Within GGA-PBEsol, antipolar HfO2, orthorhombic, SG 61 (Pbca) (in-plane cell vectors of the polar phase's (101) plane scaled by -1% biaxial strain, own orientation of lowest energy) (remark: not checked against measurements) is found to have a smallest of the three pseudocubic lattice parameters of 4.968 angstrom, an intermediate-length cell edge in the pseudocubic setting of 5.036 angstrom and a longest pseudocubic lattice parameter of 5.211 angstrom. An O atom (bonded to 1 Ga and 3 Zn; to 2 In, 1 Ga and 1 Zn without the defect; 3.64 Å from the defect) at an O vacancy holding one H (charge +1; as H on metal; the missing O was bonded to 1 Ga and 2 Zn; nearest metals Zn at 1.9 Å, Zn at 2.1 Å, Ga at 2.1 Å, Zn at 2.8 Å and In at 3.3 Å) in am-InGaZnO4 was studied in HSE06 on r2SCAN geometries (remark: such values missed their lab check; a learned potential made the glass; includes a lasting rearrangement of the glass; the sign means little, as η is near 1), where its ¹⁷O quadrupole coupling constant (C_Q) equals -3.02 MHz.